{"compound": "MgCuBe4", "space_group": "F-43m", "method": "DFT (PBEsol)", "volume [Å^3/atom]": 10.0}
{"compound": "SrPb2O", "space_group": "I4/mmm", "method": "r2SCAN+rVV10", "density [g/cm3]": 8.96, "E_hull (compound itself excluded from the hull) [meV/atom]": 54, "atomization energy per atom [eV/atom]": 4.22, "DOS at the Fermi level [per eV per atom]": 0.26}